With PET-OMat-S (machine-learned potential), we obtain for BaAu2InSn [I-4m2] a volume of 27.3 Å³/atom.